splitting of chemisorbed SiClF3 into adsorbed SiClF2 and a fluorine adatom on Si-terminated NbSi2(10-12) by harmonic transition-state theory on r2SCAN+rVV10//rev-vdW-DF2 (remark: the same calculation in rev-vdW-DF2 missed its lab check on barriers) -> log10 of the rate constant of the forward reaction in s⁻¹ at 200 °C 4.2, log10 of the rate constant of the forward reaction in s⁻¹ at 300 °C 5.5, log10 of the rate constant of the forward reaction in s⁻¹ at 400 °C 6.4, log10 of the reverse rate coefficient in s⁻¹ per surface site at 300 °C, for unit coverages of the reacting species 3.0, log10 of the reactive sticking coefficient at 300 °C -7.8
bcc-Mo(110)/TaN/bcc-Mo(110) with a roughly 20 Å melt-quenched TaN layer, average of 3 small cells, bottom to top, close-packed directions parallel by DFT (r2SCAN) (remark: this method missed its lab check; a learned potential made the glass; it has moments that may be an artifact) -> rigid W_sep at the weakest rigid cut 4.71 J/m2, relaxed W_sep at the weakest rigid cut 2.89 J/m2
gaseous TiCl3(OMe)⁻, doublet, anion of: trichloro(methoxo)titanium by ωB97X-D3(BJ) -> widest Cl–Ti–O angle 119 deg
the gas-phase dissociative electron attachment e⁻ + Se(CF3)Cl → Se(CF3)⁻ + Cl by PBE0-D3(BJ)//ωB97X-D3(BJ) (remark: not checked against measurements) -> thermodynamic threshold energy at 0 K -0.22 eV
amorphous Ta2O5 film with TiN(001) top and bottom electrodes and 5.2 × 10¹⁴ cm⁻² of extra oxygen, O atom (bonded to 2 Ta at 1.81 to 2.03 Å with an angle of 132°; 3.7 Å into the amorphous Ta2O5 from the electrode's outer plane) in a stack by LAK ΔSCF on r2SCAN geometries (remark: atoms' shifts narrowly missed their lab check; one small model of the interface; the oxide's binding energies are probably too high) -> binding energy of the oxygen 1s core level from the Fermi energy, calibrated using one experimental line 529.92 eV
a single Co adatom on Cu(100) with Si in a quarter of its top layer by transition-state theory on RPBE with r2SCAN+rVV10's prefactor (remark: not checked against measurements; the adatom is metastable, as it's lower once it enters or rearranges the surface; the added element's arrangement is assumed; the prefactor is assumed, and may be tenfold off; only a scale, as the barrier is under 3 kT) -> per-path rate constant for adatom exchange with a surface atom at 25 °C 9e+11 s⁻¹, per-path rate constant for adatom exchange with a surface atom at 100 °C 1.3e+12 s⁻¹, per-path rate constant for adatom exchange with a surface atom at 250 °C 1.9e+12 s⁻¹, per-path rate constant for adatom exchange with a surface atom at 400 °C 2.3e+12 s⁻¹
am-InGaZnO4, O atom (bonded to 2 Ga and 1 Zn; 3.24 Å from the defect) at an O vacancy holding one H (charge +1; as H on metal; the missing O was bonded to 1 In, 1 Ga and 2 Zn; nearest metals Ga at 1.9 Å, In at 2.3 Å, Zn at 2.6 Å, Zn at 3.1 Å and In at 3.6 Å) by DFT (r2SCAN) (remark: not checked against measurements; a learned potential made the glass; includes a lasting rearrangement of the glass; without the cell's charged background, about 0.2 eV higher per unit of positive charge; with the core hole its sign may differ) -> O 1s BE shift (initial state only) vs. mean O BE of the defect-free film -0.31 eV, O 1s BE shift (initial state only, same atom, defective minus pristine) -0.29 eV
P21/c phase of HfO2, pinned to the (011) surface mesh of the polar phase at +2% biaxial strain, own lowest-energy film orientation by r2SCAN+rVV10 -> effective coordination number of hafnium 6.7, average bond distance of Hf to its bonded neighbors 2.123 angstrom, effective coordination number of oxygen 3.4, average bond distance of O to its bonded neighbors 2.120 angstrom
O-vacancy defect in a-In-Ga-Zn-O of metal composition In:Ga:Zn = 4:2:3 (atomic) by DFT (r2SCAN) (remark: a learned potential made the glass; probably too shallow; leaves out levels buried in the valence band; some of its traps are shallow in r2SCAN, and may ionise in a larger cell) -> site-to-site spread (SD) of the occupied defect Kohn-Sham eigenvalue, charge state 0 0.29 eV
hydroxylated (-111) surface of monoclinic ZrO2 with 4.5 bridging OH groups per nm², C atom (in C9H17N2O3Zr; bonded to H, 2 C and Zr; C-C 1.41 to 1.52 Å, C-Zr 2.50 Å; one of 2 alike) of the adsorbed product of the step O-Zr(C5H5)(NMe2)2* + O3 → O-Zr(NMe2)2(C5H5O3)* (earlier: ZrCp(NMe2)3 binds at O-H and loses NMe2 as HNMe2), adsorption density 0.75 nm⁻² by r2SCAN ΔSCF on r2SCAN+rVV10 geometries (remark: its lab check passed, but had no case like this; the product may have lower forms) -> C 1s BE (vs. E_vac of the adsorbate-free surface, one-point calibration to experiment) 288.46 eV
B1 MgO, phosphorus interstitial (P_i), chemical potentials referenced to the elemental phases by hybrid DFT (HSE06) (remark: a lower state may be missing; an unsure finite-size correction; not checked against measurements) -> formation energy (charge +5, Fermi level at VBM) -3.78 eV
hydrogenated amorphous silicon nitride (SiN:H) with 20% H by r2SCAN on r2SCAN+rVV10 cells (remark: the glass is a bond-switching model) -> static dielectric constant 6.71, electronic dielectric constant 3.53
interstitial H at the metastable form of the coincidence interface of Al-terminated θ-CuAl2(001) with N-terminated WC-type TaN(0001), solute coverage 1 atom per 1.08 nm², 3:15 coincidence cell, 15° rotation, TaN strained 0.1% and -3.7% by DFT (r2SCAN) (remark: this method missed its lab check; an idealized interface, with no sites tried inside the TaN; the clean interface may be only metastable; a lower structure may exist; the fracture surfaces are metastable; the conductor would break within itself first) -> Rice-Wang ΔW_sep per solute, solute retained on the cleaved TaN surface (< 0 embrittling) -1.13 eV, solute effect on work of separation, ΔW_sep per unit area, solute on the TaN cleavage surface -0.17 J/m2
tetragonal (P42/nmc) Hf0.5Zr0.5O2:Al with Al at a cation-site fraction of 6.25% and compensating V_O at an O-site fraction of 1.56%, εxx = εyy = +2% referred to the polar phase's (111) plane, this phase's own lowest-energy orientation, one SQS realization, Hf15Zr15Al2O63 by DFT (r2SCAN) (remark: not checked against measurements; the tetragonal cell is distorted, and is tetragonal only on average) -> average ion-clamped dielectric constant ε∞ 4.73
gas-phase silyl-transfer TS leading from the reactants MoCl5 and SiH4 to the products Mo(SiH3)Cl4 and HCl, on the doublet potential energy surface by ωB97X-V -> imag. freq. (abs. value) 638 cm⁻¹, length of the additional Mo-H bond between the two reactants 1.91 angstrom, Mo–H Mayer BO (additional inter-reactant bond) 0.23, Hirshfeld group charge Q of the atoms originating from the first reactant -0.12 e, sum of atomic spin populations over the first reactant 1.05
CHNH2(ads) on Pt(111) by r2SCAN+rVV10//rev-vdW-DF2 (remark: the same calculation in rev-vdW-DF2 missed its lab check) -> E_f [CH4(g)/NH3(g)/H2(g) reference] 0.39 eV